First-principles data

Calculations on monoclinic NaPtAsS$_2$ [P2$_1$] with r²SCAN+rVV10 yield an energy of formation of -0.76 eV per atom.
Calculations on cubic Mg$_2$RhGa [Fm$\bar{3}$m] with r²SCAN+rVV10 yield an energy of formation of -0.31 eV per atom.
With DFT (r2SCAN), we obtain for monoclinic neodymium iridate [P2$_1$] an energy of formation of -2.11 eV per atom.
Calculations on triclinic Rb$_3$MnCr$_4$Sb$_2$O$_{14}$ [P$\bar{1}$] with DFT (r2SCAN) yield an energy of formation of -2.07 eV per atom.
Calculations on monoclinic Ta$_4$Ag [C2/m] with DFT (r2SCAN) yield an energy of formation of 0.03 eV per atom.
With DFT (r2SCAN), we obtain for tetragonal ZrTaCN [P4/mmm] an energy of formation of -1.23 eV per atom.
With hybrid DFT (HSE06), we obtain for monoclinic LuAgI$_4$ [P2/c] an energy of formation of -1.13 eV per atom.
With HSEsol, we obtain for MgAl2C2 [P42/nmc] an energy of formation of -0.03 eV per atom.
With DFT (r2SCAN), we obtain for Hf29TiO32N18 [Cm] an energy of formation of -3.02 eV per atom.
Calculations on tetragonal Sr$_2$ScO$_3$F [P4/nmm] with DFT (r2SCAN) yield an energy of formation of -3.56 eV per atom.
With DFT (r2SCAN), we obtain for Mg2SbN3 [C2/m] an energy of formation of -0.53 eV per atom.
With r²SCAN+rVV10, we obtain for tetragonal CaSnTe$_2$ [I4$_1$/amd] an energy of formation of -1.08 eV per atom.
With r²SCAN+rVV10, we obtain for triclinic MoSeCl [P$\bar{1}$] an energy of formation of -0.94 eV per atom.
With r²SCAN+rVV10, we obtain for tetragonal Pb$_2$TeF$_2$ [I4/mmm] an energy of formation of -1.68 eV per atom.
With DFT (r2SCAN), we obtain for orthorhombic AcRh$_2$Ge [Cmcm] an energy of formation of -0.68 eV per atom.
Calculations on tetragonal LiMgOF [P4/nmm] with DFT (r2SCAN) yield an energy of formation of -3.05 eV per atom.